Calculated properties

Formula; Space group; Case; Functional; Remark; Result
4H-SiC; P63mc; B on Si's site next to Mg on Si's site, 4H polytype, charge -1, spin 1, on the quasi-cubic site of Si and the quasi-cubic site of Si, about C1 symmetry, nucleus: C with 1 B at 1.67 Å, 2 Si at 1.88 to 1.89 Å and 1 Mg at 2.16 Å, with the most spin; r2SCAN on HSE06 geometries; "the ground state is unsure; in a test radical the isotropic part was over 25% off the all-electron value"; "isotropic ¹³C hyperfine coupling constant 50.9 MHz; ¹³C anisotropic hyperfine parameter b (A∥ = a + 2b) 26.5 MHz"
diamond (C); -; nearest-neighbor Ge_C–O_C pair, charge -1, spin 1/2, about C1 symmetry, nucleus: C with 4 C at 1.53 to 1.55 Å, 2.32 Å from the atom with the most spin; HSE06 hybrid DFT; -; "isotropic ¹³C hyperfine coupling constant 23.7 MHz; ¹³C anisotropic hyperfine parameter b (A∥ = a + 2b) 2.18 MHz; spin-up minus spin-down electron count in the atom's Voronoi cell 0.020 electrons; s-projected spin magnetization within the atom's PAW sphere 0.003 electrons; p-projected spin magnetization within the atom's PAW sphere 0.009 electrons"